First-principles data

LAK with a full core hole on r²SCAN geometries predicts that an O atom (neighbours Ga at 1.84 Å (which has 3 O), In at 2.12 Å (5 O), In at 2.13 Å (6 O); 2.94 Å from the defect) at an O vacancy (charge 0; the missing O was bonded to 2 Ga and 1 Zn; nearest metals Zn at 1.3 Å, Ga at 1.6 Å, Ga at 1.7 Å, Ga at 3.5 Å and In at 3.8 Å) in low-density a-InGaZnO4 (ρ = 4.75 g/cm³) (remark: such values missed their lab check; a learned potential made the glass) has a chemical shift of the O K absorption edge onset vs. the same atom with the defect absent of -0.38 eV and an O K-edge XAS centroid shift vs. the same atom in the defect-free structure of 0.15 eV.